Task: estimate the DFT (PBE) result for Li2Cu2NCl (No. 71) ((010) in-plane biaxial strain of +1%) (remark: doubtful).
Answer: electron band mass 0.67 mₑ

Q: What does DFT (PBE) give for PtGe2 (No. 191)?
A: The crystal density is 10.82 g/cm^3, the average nearest-neighbour interatomic distance is 2.720 angstrom, the unit-cell parameter a is 4.621 angstrom, the unit cell dimension c is 2.824 angstrom and the minimum pair distance r_min around Pt sites is 2.824 angstrom.

Task: estimate the EAM (force field) result for WMo2 (No. 164) (-2.4% uniaxial strain parallel to [0001]).
Answer: V/N 15.7 Å3/atom

Task: estimate the PET-MAD-S 1.6 (machine-learned potential) result for CsSbSe2 (No. 13).
Answer: lowest optical phonon frequency at Γ (imaginary shown as negative) 21.81 cm-1

Q: What does DFT (PBEsol) give for AuMn (Pm-3m) (remark: not the ground state)?
A: The V/N is 15.7 Å3/atom.

Q: What does DFT (PBE) give for Cd2ZnSeTe2 (No. 156) ((0001) in-plane biaxial strain of +1.5%)?
A: The calculated lowest direct band-gap energy E_dir is 0.494 eV.

Task: estimate the AM05 result for BaSrLaRuO6 (R3) (-4.5% biaxial strain in the (0001) plane, other dimensions held).
Answer: maximum spin magnetic moment on a single atom 1.838 Bohr magnetons

Q: What does DFT (PBE) give for TiWN2 (No. 187) (ε_biax = +2% in the (0001) plane, all other strains zero)?
A: The average Fermi velocity is 2.420 10⁵ m/s, the E_strained − E_unstrained is 18.88 meV atom⁻¹ and the average in-plane stress (σxx + σyy)/2 (tensile > 0) is 14.55 GPa.